With PET-OMAD-S (machine-learned potential), we obtain for ScHgZnAl intermetallic (F-43m) an average volume per atom of 17.8 Å^3/atom. Calculations on Sc4S3O4 (Amm2) with PBEsol yield a formation energy of -2.82 eV/atom. Calculations on Au2Ga2Se3Te (C2) with HSE06 yield a formation energy of -0.39 eV/atom. With BEEF-vdW, we obtain for the strontium tungsten fluoride SrWF6 (P312) a frequency of the lowest Γ-point optical mode (negative values denote imaginary frequencies) of 55.65 cm-1.